DFT results

gold(III) chloride (space group P21/c), +1.5% (001) biaxial strain / rMS-RPBEl / theoretical band gap 1.5 eV